Crystal, Symmetry, Method, Remark, Mixing energy relative to Pb3S2Se and Sn3S2Se in the I4/mmm structure [meV atom⁻¹]
PbS2SeSn2, "Cmcm, #63", r2SCAN+rVV10, doubtful: the cell and its end members may not have kept one structure, -0.005